First-principles data

Crystal	Space group	Case	Method	Result
Pd7Ni2Cu19	P4/mmm	-	DFT (PBE)	cell parameter a 3.711 Å; lattice parameter c 26.05 Å
Cd₃ZnS₂Se₂	R3m	-1.5% biaxial strain in the (11-20) plane	DFT (PBEsol)	directionally averaged hole effective mass (harmonic mean) 0.220 m_e; E_strain 3.482 meV per atom; mean in-plane stress (negative in compression) -1.351 GPa
bismuth tellurochloride (BiTeCl)	-	two-dimensional crystal	DFT (PBEsol)	lowest zone-centre optic mode frequency (negative when imaginary) 97.05 cm-1
RbCrS₂O₆	P6₃mc	-	PBE+U	maximum local spin moment 2.960 Bohr magnetons